rev-vdW-DF2 gives C at a subsurface interstitial site of W(100) (areal carbon concentration 1.2 nm⁻², lowest-energy configuration with the atom 2.15–4.3 Å below the surface) a C height above the topmost atoms of the clean surface of -4.54 Å, a d_min(C–W) of 1.95 Å and an atoms-in-molecules (AIM) charge of carbon of -1.55 e.